Zr₂InN (space group R3̄m); SevenNet-0 (machine-learned potential); ΔH_f: -1.09 eV/atom
ordered In₀.₅Al₀.₅GaSe₃ (space group Cm); r2SCAN; ΔH_f: -0.71 eV/atom
MgWO₄ (space group Cmcm); optPBE-vdW; ΔH_f: -2.63 eV/atom; vs lab value: MgWO4 (P2/c): formation enthalpy = -345.2 kcal/mol (298 K)
Ti₃Zn₂CuGa₆ (space group C2/m); r2SCAN; ΔH_f: -0.42 eV/atom
V₅Pb (space group Cmmm); optB86b-vdW (remark: doubtful: it includes the strain energy of another functional's geometry); ΔH_f: 0.16 eV/atom
ordered MgSiP₀.₅SbAs₀.₅ (space group C2); r2SCAN; ΔH_f: -0.26 eV/atom
HfPt₅ (space group Cmmm); SCAN+rVV10; ΔH_f: -0.86 eV/atom
In₄Al₂As₃Sb₃ (space group P3m1); r2SCAN; ΔH_f: -0.32 eV/atom